Simulation summary

Calculations on the (110) surface of V3W3N4 (P4mm) (6.1 Å film) with DFT-r2SCAN yield a vacuum work function of 3.8 eV.
With DFT-r2SCAN, we obtain for Cd2SnPbP3Sb (P1) a cell volume per atom of 28 Å^3/atom.